DFT results

DFT-r2SCAN run on amorphous InGaZnO4 (cooled at 3 K/ps), O atom (bonded to 3 In and 1 Ga; 3.91 Å from the defect) at an O vacancy holding one H (charge -1; as H on metal; the missing O was bonded to 3 In; nearest metals In at 1.6 Å, In at 2.1 Å, In at 2.2 Å, Ga at 2.9 Å and Ga at 3.5 Å) (remark: not checked against measurements; a learned potential made the glass; metals trap two of the electrons, and in HSE06 such forms are almost never as stable as charge +1; without the cell's charged background, about 0.2 eV higher per unit of positive charge; with the core hole its sign may differ) finished: initial-state O 1s core-level shift (CLS) from the mean O binding energy in the defect-free film = 0.17 eV, initial-state oxygen 1s core-electron binding energy minus that of the same atom without the defect = -0.35 eV